{"compound": "amorphous Ga-Zn oxide (Ga:Zn = 1:2)", "system": "O atom (bonded to 4 Zn; 3.28 Å from the defect) at an O vacancy (charge 0; the missing O was bonded to 4 Zn; nearest metals Zn at 1.5 Å, Zn at 1.5 Å, Zn at 1.8 Å, Ga at 2.9 Å and Zn at 3.0 Å)", "method": "HSE06 on r2SCAN geometries", "remark": "such values missed their lab check; a learned potential made the glass", "quadrupole coupling C_Q of ¹⁷O [MHz]": 1.65}
{"compound": "rutile TiO2 with 3 Si for Ti in 8 formula units", "system": "one quasi-random cell, stress-free, space group P-1, the ideal rutile cell's axes a ≤ b", "method": "DFT (PBEsol)", "remark": "the same calculation in r2SCAN+rVV10 missed its lab check; functionals give different space groups; undoped rutile TiO2 comes out much too soft", "soft-mode frequency along a [cm-1]": 109, "soft-mode frequency along b [cm-1]": 109, "soft-mode frequency along c [cm-1]": 255, "soft-mode share of the ionic permittivity along a": 0.23, "soft-mode share of the ionic permittivity along b": 0.33, "soft-mode share of the ionic permittivity along c": 0.16}
{"compound": "amorphous SiO2 surface with an OH density of 4.1 nm⁻²", "system": "reaction O-H* + GeCl4 → O-GeCl3* + HCl, 1.45 nm² cell", "method": "optB88-vdW//r2SCAN+rVV10", "remark": "not checked against measurements; one patch of a glass that a learned potential made; the slab has a lower form", "reaction energy (from the separated reactants to the adsorbed products) [eV]": -0.28, "reaction energy (from the separated reactants to the separated products) [eV]": 0.10, "desorption energy of the gaseous product [eV]": 0.38}
{"compound": "a-InZnO (In:Zn = 1:5)", "system": "Zn atom (bonded to 4 O; 3.86 Å from the defect) at interstitial H (charge -1; as H on metal; nearest metals Zn at 1.7 Å, Zn at 1.9 Å, Zn at 2.3 Å, Zn at 2.6 Å and Zn at 3.1 Å)", "method": "LAK on r2SCAN geometries", "remark": "such values missed their lab check; a learned potential made the glass; usually not the lowest form at this charge", "quadrupole coupling C_Q of ⁶⁷Zn [MHz]": 29.7}
{"compound": "diplatinum silicide (Pt2Si)", "space_group": "#139", "system": "(101) surface, outer planes as cut: Si/Pt/Pt/Si at depths of 0.0/0.8/2.5/3.3 Å, axes: 4.0 × 4.0 × 6.0 Å", "method": "optB88-vdW//rev-vdW-DF2", "remark": "not checked against measurements", "work function [eV]": 4.92, "observed": "Pt2Si (I4/mmm): work function 5.6 eV (approximate mid-value of reported values)"}
{"compound": "the gas-phase reaction SiCl(CH3)3 + Si(OSiH3)3 → Si(CH3)3 + SiCl(OSiH3)3", "system": "second reactant: a molecular model of an E′ centre, which is a threefold Si with an unpaired electron; surface modeled: silica", "method": "ωB97X-D3(BJ)", "Si-Cl distance (reacting bond in the first reactant) [Å]": 2.08, "Si-Cl Mayer bond order (reacting bond in the first reactant)": 1.09, "Hirshfeld charge on the Si in the first reactant [e]": 0.39}
{"compound": "isolated As⁰–Xe⁰ atom pair", "system": "lowest electronic state found, relative to the separate atoms", "method": "scalar-relativistic PBE0", "remark": "not checked against measurements", "interaction energy (0.7 Å apart) [eV]": 872.9, "interaction energy (0.8 Å apart) [eV]": 532.7, "interaction energy (0.9 Å apart) [eV]": 331.5, "interaction energy (1 Å apart) [eV]": 214.3, "interaction energy (1.1 Å apart) [eV]": 143.6, "interaction energy (1.2 Å apart) [eV]": 98.45}
{"compound": "reaction Ru(C2H5)Cp(CO)* → Ru(C2H5)(CO)* + (Cp)* on Ru(10-15)", "method": "r2SCAN+rVV10//rev-vdW-DF2", "remark": "this method puts whole depositions too far uphill", "reaction energy (each species adsorbed separately) [eV]": -0.48}
{"compound": "amorphous InGaZnO4 of low density (5.24 g/cm³)", "system": "O atom (neighbours Ga at 1.79 Å (which has 4 O), Ga at 1.79 Å (4 O); 2.98 Å from the defect) at an O vacancy (charge +2; the missing O was bonded to 2 In and 2 Zn; nearest metals Zn at 2.3 Å, Zn at 3.1 Å, In at 3.1 Å and In at 3.2 Å)", "method": "LAK ΔSCF on r2SCAN geometries", "remark": "not checked against measurements; a learned potential made the glass; without the cell's charged background, about 0.2 eV higher per unit of positive charge", "core-level O 1s binding-energy shift (relative to its element's mean in the defect-free film) [eV]": -0.52}
{"compound": "aqueous oxidation of the Si-Si bond of Si(SiH3)(CH3)(OH)-SiH3 (a cluster model of silicon with carbon) by H2O2", "system": "3 further explicit waters, etchant at 1 mol/L, multistep oxidation", "method": "ωB97M-V/SMD//B3LYP-D4", "remark": "this method missed its lab check; the change with temperature is unreliable", "Gibbs energy barrier at 80 °C (largest rise from the reactants or any minimum reached first) [kJ/mol]": 130.6, "log10 of the Eyring rate per bond in s⁻¹ (80 °C, 1 mol/L of etchant)": -6.5}
{"compound": "amorphous In2O3", "system": "O atom (neighbours In at 2.05 Å (which has 4 O), In at 2.16 Å (6 O), In at 2.16 Å (5 O); 3.52 Å from the defect) at an O vacancy (charge +1; the missing O was bonded to 4 In; nearest metals In at 1.9 Å, In at 2.2 Å, In at 2.3 Å, In at 2.6 Å and In at 3.6 Å)", "method": "DFT (r2SCAN)", "remark": "not checked against measurements; a learned potential made the glass; it may ionize in a larger cell; this form is never the stable one in HSE06", "isotropic ¹⁷O hyperfine coupling [MHz]": -16.0, "principal ¹⁷O hyperfine value (smallest in size) [MHz]": -7.8, "principal ¹⁷O hyperfine value (middle in size) [MHz]": -7.9, "principal ¹⁷O hyperfine value (largest in size) [MHz]": -32.3}
{"compound": "gaseous Ti(OMe)", "system": "name: methoxotitanium", "method": "binary-encounter-Bethe (BEB) theory on Hartree-Fock orbitals with an ωB97M-V threshold", "remark": "not checked against measurements; Hartree-Fock's electronic state may differ from DFT's; a ground state's spin is unsure", "total electron-impact ionization cross section at 8 eV [Å²]": 0.731, "total electron-impact ionization cross section at 10 eV [Å²]": 1.43, "total electron-impact ionization cross section at 12 eV [Å²]": 2.14, "total electron-impact ionization cross section at 15 eV [Å²]": 3.23, "total electron-impact ionization cross section at 20 eV [Å²]": 4.93, "total electron-impact ionization cross section at 30 eV [Å²]": 7.09}